DFT results

Tl<sub>2</sub>AuI<sub>3</sub>Br<sub>2</sub> (P-1) by DFT (PBEsol) (remark: doubtful: the gap is so narrow that the bands may be inverted) => m<sub>h</sub>* (harmonic average over directions) 0.164 m_e